Ba2In3Ge (Pmm2) | DFT (r2SCAN) | ⟨q_Bader⟩(Ba): 1.26 e | ⟨q_Bader⟩(In): -0.51 e | ⟨q_Bader⟩(Ge): -1.00 e